When SrYIn in Pnma is calculated with r2SCAN, the bulk modulus B is 36 GPa.
We ran r2SCAN on ZnInAlS4 (zinc indium aluminum sulfide) in I-4, no. 82 and found that its bulk modulus B is 46 GPa.
We ran r2SCAN on intermetallic La4Pt3Cu in Pm, no. 6 and found that its bulk modulus B is 78 GPa.
We ran r2SCAN on Sr3RuC3N3 in P63/m, no. 176 and found that its bulk modulus B is 62 GPa.